When Zr2MoRu intermetallic [Fm-3m] is calculated with r²SCAN, the N(E) within ~0.2 eV of E_F is 1.053 states/eV per atom, the average Fermi velocity is 4.573 10⁵ m/s, the directionally averaged bare plasma frequency is 6.829 eV and the orientation-averaged ρλ product is 6.508 10⁻¹⁶ Ω m².
When zinc titanium nitride (ZnTiN2) [P3m1] is calculated with GGA-PBEsol, the lowest optical-branch frequency at the BZ center (negative for an imaginary mode) is 74.99 cm⁻¹, the average electronic part of the relative permittivity is 12.28 and the orientationally averaged refractive index in the long-wavelength limit is 3.503.
We ran GGA-PBEsol on ordered Sr0.5Ca1.5Cu [P4mm] and found that its K_0 is 27 GPa.
We ran WC on CaZnO2 [P4/mmm] and found that its N(E) within ~0.2 eV of E_F is 0.076 states/eV per atom.
When Ag2CdSiTe4 [I-42m] is calculated with r²SCAN, the CBM effective mass is 0.09 m_0.
When cesium beryllium phosphide (CsBeP) [P4/nmm] is calculated with SCAN+rVV10, the formation energy from the elements is -0.46 eV atom⁻¹.
We ran r²SCAN on strontium copper silicide (SrCuSi) [I4_1md] and found that its cell volume per atom is 22.2 Å^3/atom.
When CaCdZnO3 [P21/m] is calculated with r²SCAN, the lowest optical-branch frequency at the BZ center (negative for an imaginary mode) is 78.60 cm⁻¹, the isotropic average of the lattice thermal conductivity tensor at room temperature is 2.525 W/m-K and the directionally averaged lattice thermal conductivity at room temperature without isotope scattering is 2.534 W/m-K.
We ran GGA-PBEsol on Ti2TaW5 intermetallic [C2/m] (+3% biaxial strain in the (001) plane) (remark: without LO-TO splitting) and found that its highest phonon wavenumber at q = 0 (without LO–TO splitting) is 291 cm⁻¹.
When CsGaSe2-mC16 (on the lattice of CsAlSe2) is calculated with GGA-PBEsol, the static ε_r is 9.1.
We ran r2SCAN+D3(BJ)-ATM on AgGaSe2 [P-4m2] and found that its computed band gap E_g is 0.39 eV. In the lab, AgGaSe2 (chalcopyrite, I-42d) shows a band gap of 1.74 eV (direct).
When Ga3AlP3Sb [R3m] is calculated with PET-OMAD-S (machine-learned potential), the Hill-averaged shear modulus G_H is 39.44 GPa, the Hill-averaged Young's modulus is 99.65 GPa, the C11 is 130.9 GPa, the C12 is 45.20 GPa, the C13 is 35.21 GPa and the C33 is 138.8 GPa.